Within r2SCAN+rVV10, BaPdAs2 (Cmcm) is found to have a formation energy of -0.9 eV per atom.
K2TeSe4 (C2/m) was studied in r2SCAN+rVV10, where its magnetic moment equals 0.0 μB per atom.
cubic NaSr4B3N6 (Im-3m) (gap: HSE06, wavelength: 589, thickness: 500) was studied in r2SCAN with independent particles and HSE06's gap, at 589 nm, where its refractive index at 589 nm, if that lies below the direct gap equals 2.01 and its birefringence at 589 nm, if that lies below the direct gap equals 0.000.
Within r2SCAN+rVV10, hexagonal MgIrSb (P6_3/mmc) is found to have a density of 10.50 g/cm³, an energy above competing phases of 173 meV/atom, a cohesive energy of 4.32 eV/atom and a states at Fermi level of 0.331 per eV per atom.
BaGe5 (Imma) was studied in DFT-r2SCAN, where its density equals 5.81 g/cm³, its energy above competing phases equals 126 meV/atom, its cohesive energy equals 3.76 eV/atom and its states at Fermi level equals 0.23 per eV per atom.
Within DFT-HSE06, orthorhombic Na2BaMgBi2 (Pmc2_1) is found to have a calculated band gap of 0.7 eV.
B1 thorium monoarsenide was studied in DFT-PBEsol, where its phonon-limited resistivity at 300 K along the best direction equals 14.18 μΩ cm, its ratio of the highest to the lowest resistivity by direction equals 1.00, its phonon-limited resistivity at 77 K by Ziman's formula equals 2.60 μΩ cm, its rise of the phonon-limited resistivity with temperature at 300 K equals 0.35 % per K, its Drude lifetime of the electrons at 300 K equals 12.3 fs and its plasma energy in PBEsol equals 5.29 eV.
Within HSE06 with spin-orbit coupling where it matters, ZrSeS2 (P21/m) (carriers: electrons) is found to have an electron effective mass of 0.40 electron masses.